{"compound": "Cu4Si", "space_group": "I4/m, no. 87", "system": "(110) surface, thickness t = 11.9 Å", "method": "PBEsol", "work function Φ [eV]": 4.27}
{"compound": "Ge4C", "space_group": "R-3m, no. 166", "system": "(11-20) surface, thickness t = 5.6 Å", "method": "vdW-DF2", "work function Φ [eV]": 4.78}
{"compound": "PtNiF2", "space_group": "R-3m, no. 166", "system": "neutral antisite Pt on the Ni sublattice, 36-atom supercell", "method": "r²SCAN", "mean outward NN displacement Δr around the defect [Å]": 0.213, "maximum atomic displacement in the host lattice [Å]": 0.215}
{"compound": "Pd5SnTe2", "space_group": "I4/mmm, no. 139", "system": "sheet, 1L nanosheet", "method": "PBEsol+DMFT", "largest long-lived d-shell local moment in the paramagnetic state [μB]": 0.027, "maximum instantaneous local moment of a d shell [μB]": 0.724, "quasiparticle mass enhancement": 1.032}
{"compound": "HfWSi", "space_group": "Pnma", "system": "Bi substituting for Si, 1 in 8", "method": "LDA", "electronic DOS in a window of about ±0.4 eV centered on the Fermi energy [states/eV per atom]": 0.466}
{"compound": "ScCl", "space_group": "R-3m", "system": "sheet, 3 layers", "method": "LDA (VWN)", "computed electronic band gap [eV]": 0.00}
{"compound": "Mo3ReS4Se4", "space_group": "Imm2, no. 44", "system": "neutral Mo-site vacancy (next to 3 S and 3 Se), pure-element reservoirs, 24-atom supercell", "method": "HSE06", "remark": "doubtful: it includes the strain energy of another functional's geometry", "ΔEf [eV]": 5.93}
{"compound": "La4Cs4Se3STe4", "space_group": "R3m, no. 160", "method": "HSE06", "computed electronic band gap [eV]": 2.36}
{"compound": "Sc3IrGa5", "space_group": "P-62m, no. 189", "system": "(10-10) surface, thickness t = 5.7 Å", "method": "HSE06", "computed electronic band gap [eV]": 0.00}
{"compound": "CeTi2O6", "space_group": "P-31m, no. 162", "system": "neutral Ti-site vacancy, 27-atom supercell", "method": "PBEsol", "total spin moment per cell [μB]": 4, "largest local spin magnetic moment μ_spin [μB]": 0.604}
{"compound": "ZrRuAl", "space_group": "Cmcm", "system": "neutral Ru vacancy, 36-atom cell, from the pure elements", "method": "r2SCAN+D3(BJ)-ATM", "ΔEf [eV]": 2.44}
{"compound": "HfZrBi", "space_group": "I4mm, no. 107", "system": "(110) surface, thickness t = 7.9 Å", "method": "TM", "remark": "doubtful: it includes the strain energy of another functional's geometry", "specific surface energy [J m-2]": 1.51}
{"compound": "CaMnF6", "space_group": "Fm-3m", "system": "(001) surface, 12.1 Å film", "method": "r²SCAN", "specific surface energy [J m-2]": 0.34}
{"compound": "BSe", "space_group": "R-3m", "system": "sheet, 2 layers", "method": "rev-vdW-DF2", "optical absorption of the free-standing film at λ = 589 nm [%]": 0.000, "optical absorption of the free-standing film at λ = 193 nm [%]": 37.96}
{"compound": "Ru4NiAl3Ge2", "space_group": "C2/m, no. 12", "method": "PET-OMat-S (machine-learned potential)", "Voigt–Reuss–Hill shear modulus [GPa]": 94.38, "VRH-averaged elastic modulus E [GPa]": 243.6, "maximum phonon frequency at Γ (simulation cell) [cm^-1]": 350.1, "ΔH_mix relative to Ru4NiGe5 (C2/m) and Ru4NiAl5 (C2/m) [meV atom⁻¹]": -59.25, "ν_VRH": 0.291, "longitudinal wave velocity of the polycrystalline aggregate [km/s]": 6.114}
{"compound": "Ba2MgAg3Zn4", "space_group": "C222, no. 21", "system": "substitutional Ga on the Zn site (site 1 of 3), sublattice concentration 1/12", "method": "PBEsol", "electronic DOS in a window of about ±0.4 eV centered on the Fermi energy [states/eV per atom]": 0.577}
{"compound": "Sc2C3N6", "space_group": "C2/m, no. 12", "system": "neutral N-site vacancy (site 2 of 3), pure-element reservoirs, 33-atom supercell", "method": "SevenNet-l3i5 (machine-learned potential)", "ΔEf [eV]": 1.83}
{"compound": "Ti5Ni7", "space_group": "P-3m1, no. 164", "system": "(10-10) surface, thickness t = 12.4 Å", "method": "r²SCAN", "work function Φ [eV]": 4.15}
{"compound": "La6Sn2NO", "space_group": "Fm-3m, no. 225", "system": "substitutional P on the N site, sublattice concentration 1/4", "method": "mBEEF", "electronic DOS in a window of about ±0.4 eV centered on the Fermi energy [states/eV per atom]": 0.821}
{"compound": "MoO2Cl2", "system": "substitutional N on the O site (site 2 of 2) in a sheet, sublattice concentration 1/8", "method": "HSEsol", "computed widest DOS gap near the Fermi level EF [eV]": 2.030, "computed gap between the highest occupied and lowest unoccupied levels [eV]": 1.364, "total spin moment per cell [μB]": 1, "largest local spin magnetic moment μ_spin [μB]": 0.410}
{"compound": "MgCN2", "space_group": "R-3m, no. 166", "system": "(11-20) surface, thickness t = 8.2 Å", "method": "PBEsol", "specific surface energy [J m-2]": 0.74}
{"compound": "Fe2PdNi6", "space_group": "C2/m, no. 12", "method": "HSE06", "electronic DOS in a window of about ±0.2 eV centered on the Fermi energy [states/eV per atom]": 0.325, "spin polarisation of the electronic states near the Fermi level [%]": -31.79, "largest local spin magnetic moment μ_spin [μB]": 3.454}
{"compound": "MnB2TiO6", "space_group": "R-3", "method": "PBEsol", "bulk modulus K [GPa]": 149}
{"compound": "HfZrSnSe6", "space_group": "R3, no. 146", "system": "sheet, 2 layers thick", "method": "HSE06+D3", "cleavage energy Ecl [J m-2]": 0.23}
{"compound": "Nb2PtNi", "space_group": "P4/mmm, no. 123", "system": "neutral antisite Pt on the Nb sublattice, 32-atom supercell", "method": "r²SCAN", "mean outward NN displacement Δr around the defect [Å]": -0.015, "maximum atomic displacement in the host lattice [Å]": 0.041}
{"compound": "Mg2Cd6TeSSe6", "space_group": "P1, no. 1", "method": "PBEsol", "harmonic mean of the directional hole effective masses [m0]": 0.292, "ΔH_mix relative to MgCd3SSe3 (Cm) and MgCd3TeSe3 (Cm) [meV atom⁻¹]": 0.744}
{"compound": "Nb4NiAs", "space_group": "P4/mcc, no. 124", "system": "neutral As-site vacancy, 24-atom supercell", "method": "PBEsol+DMFT", "largest long-lived d-shell local moment in the paramagnetic state [μB]": 0.134, "maximum instantaneous local moment of a d shell [μB]": 1.763}
{"compound": "CaYZn10", "space_group": "Pmmm, no. 47", "system": "substitutional Li on the Zn site (site 2 of 5), sublattice concentration 1/20", "method": "r²SCAN", "electronic DOS in a window of about ±0.4 eV centered on the Fermi energy [states/eV per atom]": 0.304}
{"compound": "NaAg3ZrSe4", "space_group": "P-43m, no. 215", "method": "GAM", "ε(0)": 7.7}
{"compound": "Ta2GaC MAX phase", "system": "substitutional Zr on the Ta site, sublattice concentration 1/16", "method": "r²SCAN", "electronic DOS in a window of about ±0.4 eV centered on the Fermi energy [states/eV per atom]": 0.335}
{"compound": "U2N2S", "space_group": "P-3m1, no. 164", "system": "neutral U-site vacancy, 30-atom supercell", "method": "HSE06", "total spin moment per cell [μB]": 18, "largest local spin magnetic moment μ_spin [μB]": 1.577}
{"compound": "Ag2CuInS4", "space_group": "I-4, no. 82", "system": "(100) surface, thickness t = 14.0 Å", "method": "LDA", "electronic DOS in a window of about ±0.2 eV centered on the Fermi energy [states/eV per atom]": 0.529}